Simulation summary

K(110)/RbO(011) was studied in r2SCAN+rVV10 (remark: this method failed a lab check: work of separation), where its work of separation equals 0.146 J/m². Within r2SCAN+rVV10, ZnTe(110)/Cu2CdSiTe4(103), coincidence cell 3 is found to have a work of separation of 0.291 J/m², a shortest distance across of 2.42 Å and an interface dipole of -0.205 eV.